Relaxed structures from a DFT study of the reaction Si-O + HBr → Si-Br + H-O of one molecule with one Si-O bond in borophosphosilicate glass with three B and two P to 14 Si (modelled as Si28B6P4O75)

They can include metastable forms, forms that only their symmetry keeps from distorting, and reference structures, such as a clean host or a free molecule. Many lattices were held, and may come from another functional. Learned potentials proposed many of the starting structures, and made any amorphous part.

A cell of the film with the gas or its products, at a minimum along the reaction's path (6 B, 1 Br, 1 H, 75 O, 4 P and 28 Si atoms), relaxed in r2SCAN+rVV10:
115
Lattice="11.5217 0.0742 -0.0318 0.0749 11.6752 -0.374 -0.0308 -0.3733 11.58" pbc="T T T"
O 2 3.363 0.226
Si 8.476 8.129 0.212
O 1.824 6.609 0.345
O 4.147 7.718 0.327
O 3.756 10.425 0.314
O 6.301 11.069 0.25
Si 7.164 0.699 0.368
Si 3.582 3.666 0.376
O 9.205 9.535 0.445
Si 0.318 0.726 0.466
O 3.885 5.252 0.549
O 11.161 11.279 0.822
P 3.305 6.667 0.862
O 8.619 0.409 0.982
O 9.448 5.163 1.089
O 6.489 1.956 1.161
Si 5.031 10.779 1.214
Si 9.622 10.899 1.174
B 1.164 3.169 1.302
O 0.474 2.006 1.44
O 4.099 2.983 1.739
O 8.229 7.438 1.663
Si 5.264 1.99 2.223
O 1.087 4.132 2.264
Si 8.787 6.038 2.274
O 4.657 0.506 2.384
O 3.086 6.709 2.424
O 5.428 9.701 2.363
O 9.486 10.749 2.774
O 7.493 5.276 2.91
Br 9.439 2.627 3.133
H 8.241 3.394 3.299
O 5.233 5.591 3.425
O 9.948 6.311 3.353
O 5.766 2.541 3.672
B 6.531 5.927 3.657
Si 3.712 5.965 3.739
B 5.277 9.824 3.721
Si 1.407 4.013 3.847
O 2.87 4.652 4.101
Si 10.31 11.064 4.125
O 11.432 0.418 4.152
O 1.524 2.455 4.23
O 4.134 10.396 4.211
O 6.901 6.905 4.511
O 6.248 9.414 4.581
O 0.308 4.83 4.691
O 10.96 9.698 4.716
Si 10.501 5.822 4.785
O 3.534 6.995 5.013
Si 0.947 1.205 5.063
O 6.928 0.984 5.174
P 5.772 2.052 5.162
O 4.461 1.228 5.299
Si 7.121 8.274 5.309
O 8.681 8.641 5.27
O 2.119 0.215 5.537
O 9.322 4.993 5.504
O 9.277 0.005 5.645
O 10.884 7.167 5.606
Si 3.67 -0.153 5.664
Si 10.232 8.641 5.704
O 5.931 3.109 6.143
Si 8.197 1.04 6.239
O 0.173 1.802 6.347
O 8.759 2.534 6.309
O 5.248 5.755 6.447
P 4.08 6.625 6.451
Si 9.153 4.017 6.785
O 4.067 11.032 6.782
O 6.758 8.197 6.89
O 4.368 8.016 7.104
O 2.854 6.025 7.225
O 10.407 9.131 7.228
O 1.725 3.673 7.36
Si 0.335 2.892 7.513
O 10.628 3.994 7.494
O 7.629 0.479 7.626
B 5.673 8.026 7.685
O 8.084 4.712 7.752
Si 2.716 4.671 8.145
Si 4.637 11.418 8.24
O 4.097 3.927 8.411
Si 10.268 10.079 8.501
O 6.054 10.66 8.475
O 10.909 -0.141 8.554
O 4.793 1.345 8.604
Si 7.499 11.397 8.653
O 0.395 2.026 8.921
O 8.723 10.342 8.901
O 9.399 1.845 8.976
O 5.736 7.865 9.014
Si 4.961 2.827 9.214
Si 7.508 4.539 9.243
P 10.678 1.229 9.293
O 6.486 3.3 9.32
O 3.603 10.933 9.371
O 2.073 5.102 9.558
O 6.762 5.881 9.742
O 11.132 9.465 9.709
O 0.521 7.228 9.832
B 6.543 7.216 9.904
B 0.696 8.574 9.939
O 8.783 4.295 10.213
O 1.925 9.069 10.247
O 7.252 0.621 10.37
Si 1.038 5.868 10.515
Si 2.78 10.383 10.639
O 4.346 2.716 10.712
O 10.849 0.93 10.795
O 11.306 4.973 10.797
O 7.092 7.933 10.931
O 9.435 6.778 10.953
Si 9.734 5.189 11.134
O 1.701 -0.106 11.468

A cell of the film with the gas or its products, at a minimum along the reaction's path (6 B, 1 Br, 1 H, 75 O, 4 P and 28 Si atoms), relaxed in r2SCAN+rVV10:
115
Lattice="11.5217 0.0742 -0.0318 0.0749 11.6752 -0.374 -0.0308 -0.3733 11.58" pbc="T T T"
O 1.664 0.248 0.047
O 1.72 6.731 0.157
O 4.13 7.617 0.224
Si 8.52 7.872 0.242
O 6.138 10.945 0.238
O 1.858 3.242 0.251
Si 7.05 0.538 0.381
Si 3.425 3.632 0.402
Si 0.184 0.629 0.515
O 3.622 10.312 0.467
O 3.617 5.211 0.689
P 3.164 6.697 0.795
O 9.112 9.263 0.806
O 11.037 11.147 0.832
O 10.437 5.408 0.866
O 8.477 0.198 1.04
O 6.358 1.801 1.147
B 1.009 3.074 1.326
Si 4.941 10.685 1.302
Si 9.524 10.744 1.281
O 0.25 1.95 1.449
O 8.312 6.769 1.452
O 4.007 2.895 1.712
Si 9.316 5.603 2.027
Si 5.154 1.903 2.229
Br 8.657 3.5 2.179
O 0.992 4.021 2.304
O 2.852 6.877 2.335
O 4.557 0.424 2.452
O 5.439 9.691 2.482
O 9.442 10.813 2.886
O 5.1 5.827 3.26
O 10.034 6.119 3.357
Si 3.576 6.138 3.61
O 5.654 2.484 3.675
B 5.413 9.935 3.836
Si 1.433 3.98 3.853
H 6.986 4.341 3.923
O 2.829 4.768 3.988
B 6.258 6.143 3.952
O 7.264 5.256 4.065
O 11.382 0.535 4.204
O 6.492 7.452 4.25
Si 10.327 11.112 4.193
O 1.667 2.44 4.27
O 4.219 10.271 4.416
O 6.54 9.891 4.625
O 11.03 9.747 4.722
O 0.335 4.702 4.781
Si 10.577 5.768 4.833
O 3.447 7.119 4.942
O 7.013 1.046 5.136
Si 1.018 1.204 5.076
O 8.776 8.518 5.14
P 5.784 2.021 5.175
Si 7.175 8.519 5.22
O 2.145 0.121 5.426
O 4.54 1.121 5.42
Si 3.744 11.458 5.389
O 11.028 7.18 5.494
Si 10.307 8.616 5.633
O 9.435 5.05 5.69
O 9.291 -0.031 5.752
O 5.329 5.809 6.045
O 5.941 3.109 6.121
Si 8.222 1.058 6.267
O 8.875 2.521 6.267
P 4.148 6.642 6.273
O 0.36 1.776 6.428
O 6.826 8.329 6.801
Si 9.267 3.967 6.87
O 3.857 11.082 6.951
O 3.008 5.91 7.051
O 4.472 7.938 7.082
O 10.39 9.076 7.177
Si 0.464 2.837 7.624
O 1.867 3.604 7.56
O 10.746 3.916 7.558
B 5.793 8.035 7.628
O 7.595 0.546 7.655
O 8.177 4.539 7.889
Si 2.946 4.663 8.106
O 4.351 3.953 8.341
Si 10.221 10.049 8.426
O 6 10.637 8.41
O 10.81 -0.15 8.468
Si 7.451 11.353 8.622
Si 4.518 -0.226 8.715
O 4.843 1.357 8.688
O 8.667 10.279 8.813
O 5.929 7.835 8.948
O 0.42 1.922 9.005
O 9.407 1.887 9.017
P 10.647 1.177 9.301
Si 5.029 2.838 9.295
Si 7.6 4.444 9.384
O 2.452 5.287 9.505
O 0.697 7.336 9.451
O 6.57 3.213 9.553
O 11.116 9.486 9.646
O 3.674 11.053 9.602
O 6.784 5.792 9.727
B 0.739 8.658 9.77
B 6.621 7.133 9.894
O 11.47 5.072 10.137
Si 1.205 6.01 10.202
O 1.925 9.167 10.175
O 7.219 0.487 10.397
O 8.87 4.329 10.396
O 4.21 2.821 10.692
O 10.766 0.745 10.775
O 9.575 6.849 10.782
Si 2.75 10.416 10.76
Si 10.059 5.292 10.889
O 7.138 7.787 10.984

A cell of the film after the reaction (6 B, 1 Br, 1 H, 75 O, 4 P and 28 Si atoms), relaxed in r2SCAN+rVV10:
115
Lattice="11.5217 0.0742 -0.0318 0.0749 11.6752 -0.374 -0.0308 -0.3733 11.58" pbc="T T T"
O 1.779 0.328 0.1
O 1.885 3.383 0.134
O 4.374 7.503 0.076
Si 8.619 8.017 0.173
O 3.632 10.16 0.243
Si 7.012 0.44 0.335
Si 3.482 3.59 0.32
O 1.947 6.683 0.282
O 6.196 10.793 0.302
Si 0.289 0.747 0.523
O 3.856 5.125 0.684
O 9.267 9.393 0.694
P 3.451 6.627 0.776
O 8.501 0.253 0.914
O 10.241 5.333 0.947
O 11.113 11.298 0.857
O 6.264 1.669 1.101
B 1.075 3.226 1.245
Si 4.871 10.511 1.206
Si 9.585 10.875 1.224
O 0.328 2.099 1.411
O 8.31 7.06 1.453
O 3.903 2.738 1.619
Si 9.099 5.757 2.025
Si 5.025 1.725 2.141
Br 7.809 4.024 2.13
O 1.099 4.181 2.212
O 4.415 0.248 2.319
O 3.311 6.866 2.325
O 5.159 9.468 2.405
O 9.431 10.963 2.828
O 9.899 6.141 3.348
O 5.468 2.269 3.607
O 5.372 5.72 3.662
Si 3.838 6.077 3.661
Si 1.485 4.105 3.776
B 5.114 9.541 3.777
O 2.919 4.8 3.961
O 11.387 0.686 4.131
Si 10.335 11.264 4.129
O 1.666 2.559 4.196
O 3.938 9.906 4.412
O 6.224 9.28 4.516
O 7.208 6.831 4.645
O 11.062 9.907 4.64
O 0.387 4.873 4.667
B 6.369 5.701 4.732
Si 10.598 5.895 4.765
O 3.533 7.12 4.948
Si 1.047 1.315 5.002
O 7.122 1.221 5.068
P 5.67 1.774 5.064
O 7.005 4.531 5.06
O 8.766 8.834 5.135
O 4.816 0.504 5.198
O 2.187 0.218 5.279
O 11.032 7.349 5.325
Si 7.259 8.284 5.268
Si 3.661 11.227 5.292
Si 10.325 8.78 5.543
H 6.384 3.957 5.555
O 9.35 0.122 5.729
O 9.554 5.206 5.744
O 5.372 2.782 6.082
O 5.387 5.927 6.159
Si 8.266 1.188 6.254
O 8.888 2.653 6.307
P 4.163 6.761 6.32
O 0.424 1.869 6.38
Si 9.287 4.107 6.873
O 6.914 8.291 6.874
O 3.721 11.054 6.895
O 3.072 6.011 7.119
O 4.516 8.07 7.061
O 10.487 9.149 7.105
O 1.869 3.713 7.55
O 7.571 0.641 7.597
Si 0.481 2.908 7.602
O 10.752 3.973 7.598
B 5.839 8.088 7.662
O 8.176 4.677 7.877
Si 2.963 4.725 8.141
O 5.97 10.646 8.207
O 4.369 4.012 8.342
Si 10.22 10.072 8.375
O 10.897 -0.156 8.492
O 4.85 1.379 8.546
Si 7.411 11.369 8.512
Si 4.489 -0.198 8.587
O 8.651 10.324 8.666
O 9.435 1.842 9.013
O 0.456 1.957 8.954
O 5.872 7.813 8.97
Si 5.061 2.834 9.214
P 10.708 1.189 9.286
Si 7.62 4.497 9.376
O 6.601 3.239 9.461
O 2.476 5.318 9.55
O 3.714 11.146 9.539
O 10.969 9.393 9.632
O 0.735 7.343 9.694
O 6.819 5.828 9.818
B 0.666 8.693 9.777
B 6.658 7.181 9.899
O 1.817 9.389 9.934
O 7.092 0.389 10.336
O 8.924 4.327 10.33
O 0.032 4.98 10.389
Si 1.282 6.002 10.372
O 4.26 2.745 10.62
Si 2.753 10.478 10.643
O 10.882 0.801 10.763
O 9.648 6.843 10.804
O 7.275 7.936 10.857
Si 10.065 5.273 10.952

A cell of the film with the gas or its products, at a minimum along the reaction's path (6 B, 1 Br, 1 H, 75 O, 4 P and 28 Si atoms), relaxed in r2SCAN+rVV10:
115
Lattice="11.586 -0.1033 0.2494 -0.1051 11.793 0.2544 0.2481 0.2535 11.7058" pbc="T T T"
O 8.43 1.217 0.44
Si 7.324 2.414 0.429
O 0.008 9.696 0.48
Si 1.86 7.002 0.743
O 2.175 8.617 0.842
O 0.28 6.759 0.907
O 5.945 1.794 1.034
H 2.824 3.954 1.041
O 1.923 11.09 0.957
O 9.581 8.037 1.091
Si 5.461 10.372 1.221
O 7.808 3.649 1.328
O 7.056 10.696 1.267
B 5.978 7.716 1.357
O 5.228 8.832 1.639
O 0.11 0.937 1.702
O 9.586 5.481 1.831
Si 10.405 6.84 1.814
O 2.709 6.246 1.907
Si 1.441 0.082 2.014
O 4.803 11.382 2.307
Si 5.554 1.047 2.411
O 10.06 2.891 2.385
Si 8.973 4.089 2.356
O 6.183 6.835 2.379
O 2.581 1.096 2.455
Si 10.538 1.443 2.899
O 9.366 0.309 2.955
O 6.855 0.925 3.331
O 4.558 1.937 3.325
B 3.215 1.746 3.446
O 10.685 7.363 3.358
O 1.028 10.793 3.426
Si 2.747 6.263 3.536
O 8.305 4.307 3.807
Si 5.728 7.092 3.931
Si 8.136 0.267 4.009
O 1.435 7.165 3.967
O 4.116 6.917 4.063
O 2.575 4.808 4.176
O 11.312 5.15 4.438
P 11.513 6.593 4.443
O 6.078 8.574 4.428
O 11.021 1.623 4.459
O 2.564 2.248 4.527
B 1.453 10.55 4.696
O 6.559 6.054 4.827
O 7.731 10.556 4.753
Si 7.579 4.844 5.134
O 2.707 10.923 5.093
O 8.553 1.2 5.269
Si 2.85 3.657 5.271
Si 6.516 9.74 5.435
O 0.565 9.935 5.53
Si 10.027 1.656 5.742
O 11.137 7.341 5.743
O 5.276 10.765 5.66
O 6.745 3.635 5.796
O 4.38 3.849 5.753
B 5.518 3.219 6.196
O 8.705 5.315 6.221
Si 3.791 10.787 6.3
Si 0.315 8.59 6.366
O 10.017 3.063 6.494
O 1.836 3.659 6.536
O 10.524 0.531 6.82
O 7.005 9.089 6.832
O 1.723 7.997 6.85
O 5.465 2.156 7.041
O 3.719 0.232 7.051
O 3.615 9.414 7.113
Si 9.463 4.349 7.286
B 2.794 8.449 7.58
O 0.906 1.412 7.773
O 10.885 8.757 7.807
Si 1.718 2.825 7.919
Si 4.371 1.403 7.956
O 10.776 5.055 7.981
P 11.043 0.763 8.284
O 3.18 2.395 8.438
O 8.406 3.961 8.428
Si 7.274 9.382 8.393
O 8.739 10.057 8.589
O 3.084 7.86 8.76
O 5.848 4.503 8.914
O 1.066 6.159 8.92
Si 10.275 9.712 8.928
O 6.096 10.354 8.92
O 0.873 3.725 8.963
O 3.591 5.312 8.972
O 11.161 11.086 9.014
O 10.213 1.578 9.158
O 7.268 8.019 9.247
O 5.116 0.857 9.269
P 11.578 4.92 9.332
B 4.912 5.409 9.328
Si 2.573 6.499 9.446
Si 7.353 4.317 9.575
O 5.266 6.497 10.098
Si 5.901 11.446 10.098
O 7.723 5.709 10.337
O 10.441 8.932 10.331
Si 6.78 7.018 10.407
O 2.061 10.199 10.385
O 10.783 4.977 10.545
O 7.398 11.882 10.544
O 7.256 3.126 10.636
O 2.566 6.674 11.039
O 5.163 10.852 11.418
Br 3.261 3.367 11.611
O 6.766 7.773 11.827
Si 10.374 9.48 11.843
P 1.766 10.105 11.804
O 9.57 10.862 11.814
Si 8.248 11.76 11.919

A cell of the film with the gas or its products, at a minimum along the reaction's path (6 B, 1 Br, 1 H, 75 O, 4 P and 28 Si atoms), relaxed in r2SCAN+rVV10:
115
Lattice="11.586 -0.1033 0.2494 -0.1051 11.793 0.2544 0.2481 0.2535 11.7058" pbc="T T T"
Br 3.308 3.508 0.149
H 4.247 2.428 0.185
O 8.396 1.19 0.465
Si 7.302 2.393 0.454
O -0.017 9.704 0.456
Si 1.851 7.031 0.738
O 2.161 8.651 0.788
O 0.273 6.777 0.911
O 1.89 11.126 0.896
O 5.911 1.754 1.051
O 9.565 8.022 1.075
Si 5.435 10.337 1.229
O 7.03 10.657 1.269
O 7.775 3.623 1.362
B 5.944 7.683 1.371
O 5.186 8.8 1.639
O 0.12 0.983 1.712
O 9.58 5.464 1.813
Si 10.391 6.83 1.808
O 2.711 6.333 1.919
Si 1.457 0.122 1.971
O 4.794 11.339 2.334
Si 5.555 0.994 2.448
O 2.629 1.128 2.357
O 10.026 2.886 2.422
Si 8.95 4.092 2.373
O 6.158 6.82 2.405
Si 10.544 1.449 2.926
O 9.398 0.285 2.979
O 6.886 0.884 3.313
B 3.214 1.761 3.397
O 4.573 1.881 3.375
O 10.652 7.352 3.354
O 1.072 10.834 3.389
Si 2.727 6.298 3.541
O 8.288 4.356 3.817
Si 8.161 0.242 4.023
Si 5.701 7.101 3.953
O 1.402 7.184 3.975
O 4.089 6.954 4.093
O 2.557 4.847 4.188
O 2.515 2.281 4.435
O 6.078 8.584 4.43
O 11.02 1.631 4.487
O 11.282 5.169 4.488
P 11.484 6.611 4.457
B 1.478 10.579 4.663
O 7.751 10.54 4.785
O 6.519 6.064 4.863
O 2.731 10.943 5.074
Si 2.82 3.656 5.238
Si 7.549 4.859 5.151
O 8.55 1.196 5.275
Si 6.519 9.735 5.453
O 0.573 9.971 5.483
O 4.353 3.798 5.727
O 11.103 7.394 5.739
O 5.291 10.775 5.674
Si 10.015 1.666 5.762
O 6.722 3.628 5.779
B 5.5 3.199 6.184
O 8.66 5.322 6.255
Si 0.3 8.645 6.342
Si 3.796 10.8 6.295
O 9.98 3.077 6.501
O 1.814 3.634 6.511
O 1.695 8.04 6.848
O 10.508 0.553 6.854
O 6.987 9.072 6.852
O 3.711 0.247 7.043
O 5.471 2.157 7.057
O 3.606 9.429 7.108
Si 9.422 4.349 7.311
B 2.77 8.478 7.579
O 0.893 1.427 7.807
O 10.873 8.853 7.775
Si 1.716 2.839 7.918
Si 4.361 1.412 7.959
O 10.736 5.055 8.004
P 11.023 0.805 8.318
O 3.178 2.413 8.426
O 8.362 3.944 8.449
Si 7.26 9.378 8.411
O 8.709 10.087 8.595
O 3.05 7.888 8.761
O 5.8 4.481 8.941
O 1.029 6.192 8.917
Si 10.249 9.753 8.929
O 6.066 10.333 8.94
O 0.885 3.759 8.959
O 3.553 5.332 8.96
O 11.112 11.135 9.078
O 10.2 1.651 9.17
O 5.089 0.848 9.278
P 11.563 4.933 9.341
B 4.875 5.415 9.322
O 7.291 8.025 9.279
Si 2.542 6.523 9.44
Si 7.306 4.297 9.594
O 5.246 6.527 10.049
Si 5.867 11.433 10.108
O 10.417 8.932 10.31
O 2.01 10.226 10.335
O 7.682 5.688 10.351
Si 6.759 7.011 10.409
O 10.784 4.975 10.565
O 7.362 11.875 10.557
O 7.21 3.111 10.666
O 2.543 6.67 11.038
O 5.128 10.848 11.434
O 6.732 7.737 11.842
Si 10.352 9.467 11.828
P 1.733 10.13 11.757
O 9.538 10.845 11.808
Si 8.216 11.735 11.928

A cell of the film with the gas or its products, at a minimum along the reaction's path (6 B, 1 Br, 1 H, 75 O, 4 P and 28 Si atoms), relaxed in r2SCAN+rVV10:
115
Lattice="11.586 -0.1033 0.2494 -0.1051 11.793 0.2544 0.2481 0.2535 11.7058" pbc="T T T"
Si 2.041 7.353 0.33
O 8.506 1.177 0.413
O 2.317 8.967 0.412
Si 7.437 2.405 0.471
O 1.761 11.356 0.632
H 3.58 5.904 1.028
O 0.632 6.944 1.016
O 3.402 6.853 1.045
O 9.826 7.945 0.999
O 6.098 1.855 1.218
O 8.03 3.686 1.231
Si 5.505 10.398 1.31
B 5.95 7.724 1.381
O 7.086 10.763 1.376
O 0.058 0.907 1.748
Si 1.49 0.181 1.838
O 9.969 5.371 1.773
Si 10.68 6.807 1.765
O 5.305 8.872 1.75
O 2.619 1.254 2.204
Br 2.225 4.392 2.152
Si 9.126 4.109 2.342
O 6.127 6.78 2.356
O 4.836 11.425 2.37
Si 5.623 1.058 2.544
O 10.059 2.809 2.542
O 9.305 0.2 2.992
Si 10.488 1.33 2.985
O 1.328 10.802 3.195
B 3.183 1.825 3.307
O 10.73 7.318 3.337
O 4.54 1.927 3.37
O 6.86 0.887 3.558
O 8.314 4.444 3.697
Si 2.579 5.776 3.875
O 4.029 6.437 3.906
O 1.423 6.937 3.909
Si 5.579 6.917 3.891
Si 8.106 0.012 4.074
O 2.433 2.276 4.349
O 10.977 1.425 4.543
P 11.465 6.547 4.476
O 5.634 8.418 4.474
B 1.484 10.637 4.54
O 11.141 5.132 4.587
O 7.543 10.268 4.57
O 6.508 6.002 4.825
Si 7.545 4.788 5.066
O 2.333 4.854 5.153
O 0.461 10.014 5.204
O 2.612 11.083 5.168
Si 6.281 9.601 5.35
O 8.655 0.613 5.484
Si 2.741 3.34 5.527
O 6.69 3.52 5.604
O 5.202 10.801 5.563
O 11.157 7.415 5.724
O 4.314 3.449 5.838
Si 10.021 1.405 5.85
B 5.569 3.076 6.238
O 8.623 5.207 6.217
Si 0.305 8.774 6.213
Si 3.767 10.959 6.297
O 9.668 2.85 6.414
O 1.756 2.924 6.723
O 1.747 8.265 6.662
O 6.714 8.963 6.773
O 3.838 0.452 7.004
O 10.85 0.574 6.987
Si 9.359 4.185 7.248
O 3.609 9.637 7.196
O 5.684 2.242 7.308
B 2.88 8.525 7.371
O 10.967 9.025 7.707
O 10.802 4.722 7.82
Si 4.509 1.447 8.104
O 3.326 7.585 8.236
Si 1.763 2.55 8.28
Si 7.105 9.249 8.307
O 8.58 9.925 8.302
O 1.161 6.014 8.375
P 10.993 0.772 8.54
O 0.93 1.162 8.495
O 8.351 3.98 8.475
O 3.288 2.326 8.733
Si 10.07 9.701 8.838
O 5.805 4.471 9.048
O 6.024 10.245 8.967
O 10.092 1.746 9.139
O 0.93 3.689 9.087
P 11.65 4.89 9.125
Si 2.551 6.475 9.102
O 3.542 5.188 9.163
O 7.156 7.907 9.195
O 10.751 11.108 9.31
O 5.24 0.787 9.357
B 4.864 5.353 9.48
Si 7.328 4.295 9.654
O 2.229 10.623 10.008
O 5.197 6.452 10.24
O 10.094 8.827 10.193
Si 5.965 11.334 10.157
O 10.923 5.281 10.321
O 7.676 5.686 10.432
Si 6.728 6.996 10.456
O 2.167 7.088 10.526
O 7.5 11.685 10.565
O 7.259 3.076 10.689
P 1.824 10.388 11.384
O 5.215 10.825 11.501
O 0.347 9.944 11.592
Si 10.39 9.398 11.677
O 6.743 7.833 11.833
O 9.599 10.759 11.948
Si 8.308 11.696 11.976

A cell of the film after the reaction (6 B, 1 Br, 1 H, 75 O, 4 P and 28 Si atoms), relaxed in r2SCAN+rVV10:
115
Lattice="11.586 -0.1033 0.2494 -0.1051 11.793 0.2544 0.2481 0.2535 11.7058" pbc="T T T"
Si 2.044 7.352 0.338
O 8.513 1.165 0.406
O 2.321 8.966 0.396
Si 7.448 2.398 0.464
O 1.787 11.365 0.613
H 3.583 5.911 1.047
O 0.638 6.957 1.036
O 9.823 7.927 0.996
O 3.407 6.861 1.057
O 6.109 1.854 1.214
O 8.049 3.676 1.221
Si 5.493 10.398 1.307
B 5.929 7.723 1.382
O 7.073 10.766 1.377
O 0.066 0.892 1.748
Si 1.509 0.186 1.821
O 9.986 5.361 1.782
Si 10.684 6.804 1.776
O 5.292 8.874 1.755
O 2.624 1.276 2.186
Br 2.211 4.409 2.163
Si 9.136 4.098 2.341
O 6.106 6.777 2.355
O 4.824 11.431 2.361
Si 5.626 1.057 2.537
O 10.072 2.8 2.546
O 9.31 0.194 2.989
Si 10.498 1.319 2.987
O 1.375 10.798 3.171
B 3.188 1.836 3.294
O 10.719 7.319 3.347
O 4.545 1.931 3.362
O 6.86 0.874 3.551
O 8.314 4.434 3.69
Si 2.568 5.785 3.89
O 4.015 6.453 3.923
O 1.411 6.945 3.93
Si 5.571 6.915 3.894
O 2.437 2.283 4.336
Si 8.005 11.798 4.324
O 10.982 1.413 4.547
P 11.452 6.559 4.495
O 5.644 8.414 4.481
B 1.516 10.635 4.517
O 11.131 5.144 4.616
O 7.556 10.259 4.568
O 6.5 5.988 4.816
Si 7.543 4.779 5.058
O 2.329 4.854 5.163
O 0.486 10.015 5.17
O 2.637 11.082 5.155
Si 6.296 9.595 5.355
O 8.654 0.611 5.479
Si 2.742 3.337 5.523
O 6.691 3.509 5.594
O 5.223 10.798 5.571
O 11.145 7.438 5.736
O 4.315 3.445 5.834
Si 10.02 1.402 5.85
B 5.57 3.071 6.232
O 8.618 5.204 6.209
Si 0.315 8.798 6.206
Si 3.782 10.957 6.293
O 9.665 2.85 6.408
O 1.757 2.909 6.714
O 1.749 8.272 6.663
O 6.734 8.956 6.776
O 3.841 0.451 6.999
O 10.839 0.575 6.997
Si 9.355 4.185 7.243
O 3.617 9.637 7.192
O 5.686 2.24 7.306
B 2.876 8.535 7.38
O 10.991 9.097 7.694
O 10.797 4.722 7.818
Si 4.51 1.446 8.1
Si 1.764 2.55 8.275
O 3.307 7.607 8.265
Si 7.111 9.24 8.313
O 8.587 9.911 8.326
O 1.145 6.027 8.381
P 10.984 0.794 8.547
O 0.925 1.167 8.499
O 8.341 3.989 8.468
O 3.288 2.324 8.728
Si 10.086 9.72 8.847
O 5.796 4.462 9.05
O 6.025 10.238 8.965
O 10.097 1.791 9.131
O 0.938 3.696 9.077
P 11.643 4.889 9.124
O 3.534 5.19 9.138
Si 2.539 6.475 9.108
O 7.151 7.897 9.2
O 10.718 11.143 9.341
O 5.237 0.781 9.352
B 4.854 5.348 9.472
Si 7.322 4.291 9.652
O 2.175 10.602 9.992
O 5.183 6.446 10.235
O 10.15 8.825 10.189
Si 5.961 11.328 10.152
O 10.913 5.263 10.323
O 7.66 5.678 10.441
Si 6.713 6.989 10.46
O 2.163 7.054 10.547
O 7.493 11.684 10.563
O 7.266 3.067 10.683
P 1.813 10.387 11.383
O 5.209 10.818 11.495
Si 10.396 9.388 11.686
O 0.339 9.965 11.652
O 6.72 7.831 11.834
O 9.575 10.731 11.945
Si 8.299 11.687 11.974

A cell of the film with the gas or its products, at a minimum along the reaction's path (6 B, 1 Br, 1 H, 75 O, 4 P and 28 Si atoms), relaxed in r2SCAN+rVV10:
115
Lattice="11.5217 0.0742 -0.0318 0.0749 11.6752 -0.374 -0.0308 -0.3733 11.58" pbc="T T T"
O 2.026 3.399 0.215
Si 8.509 8.168 0.245
O 3.857 10.484 0.229
O 4.202 7.736 0.333
O 6.388 11.117 0.282
Si 7.217 0.769 0.41
Si 3.616 3.674 0.356
O 1.895 6.593 0.37
Si 0.311 0.79 0.479
O 3.969 5.257 0.474
O 9.179 9.61 0.469
O 11.158 11.346 0.842
P 3.386 6.657 0.851
O 8.653 0.525 1.101
O 9.515 5.166 1.092
O 6.502 2.021 1.169
Si 5.083 10.82 1.196
Si 9.628 10.954 1.222
B 1.179 3.231 1.287
O 0.408 2.116 1.402
O 4.105 3.012 1.74
O 8.295 7.451 1.689
Si 5.279 2.03 2.232
O 1.164 4.174 2.272
Si 8.865 6.044 2.285
Br 1.417 9.413 2.317
O 5.448 9.724 2.336
O 4.688 0.535 2.377
O 3.213 6.634 2.421
O 9.505 10.75 2.818
O 7.605 5.265 2.939
O 10.051 6.324 3.34
H 2.112 8.689 3.328
O 5.343 5.514 3.46
O 5.76 2.574 3.686
Si 3.828 5.909 3.749
B 6.637 5.881 3.687
B 5.349 9.827 3.699
Si 1.483 4.02 3.85
O 2.954 4.625 4.138
O 11.361 0.516 4.179
O 1.561 2.454 4.209
O 4.223 10.388 4.241
Si 10.311 11.093 4.174
O 6.346 9.391 4.512
O 6.963 6.872 4.55
O 0.387 4.84 4.697
Si 10.59 5.851 4.781
O 10.999 9.774 4.822
Si 0.977 1.21 5.045
O 3.644 6.988 4.988
O 6.918 1.011 5.187
P 5.763 2.083 5.169
O 4.449 1.258 5.293
Si 7.185 8.266 5.297
O 8.749 8.615 5.267
O 2.131 0.163 5.438
O 9.412 5.009 5.486
Si 3.691 -0.144 5.644
O 10.977 7.198 5.599
O 9.238 0.002 5.677
Si 10.284 8.653 5.743
Si 8.189 1.076 6.248
O 8.816 2.552 6.217
O 5.921 3.129 6.163
O 0.283 1.8 6.374
O 5.321 5.785 6.5
P 4.15 6.649 6.453
Si 9.219 4.019 6.753
O 4.057 11.086 6.783
O 6.801 8.254 6.876
O 4.415 8.049 7.096
O 2.899 6.056 7.19
O 10.416 9.093 7.288
O 1.792 3.695 7.392
Si 0.409 2.901 7.528
O 10.688 3.985 7.474
O 7.623 0.575 7.658
O 8.142 4.691 7.724
B 5.722 8.078 7.679
Si 2.762 4.73 8.153
O 10.917 -0.13 8.523
O 4.831 1.428 8.543
O 4.15 4.019 8.459
Si 10.271 10.1 8.516
O 6.049 10.748 8.505
Si 4.563 -0.167 8.602
O 9.45 1.89 8.942
O 0.447 2.026 8.933
O 8.721 10.383 8.882
Si 7.434 -0.216 9.047
O 5.798 7.942 9.011
Si 5.004 2.881 9.215
Si 7.565 4.579 9.222
P 10.71 1.241 9.271
O 6.529 3.353 9.346
O 3.572 11.091 9.356
O 2.1 5.196 9.54
O 6.83 5.942 9.67
O 11.126 9.522 9.751
O 0.561 7.308 9.912
B 6.598 7.265 9.89
B 0.713 8.658 9.977
O 8.836 4.359 10.202
O 1.941 9.185 10.222
O 7.328 0.668 10.408
Si 1.084 5.928 10.539
Si 2.804 10.486 10.636
O 4.374 2.688 10.702
O 10.856 0.911 10.768
O 11.354 5.024 10.797
O 9.488 6.83 10.991
O 7.125 7.941 10.956
Si 9.784 5.236 11.143
O 1.729 -0.037 11.561
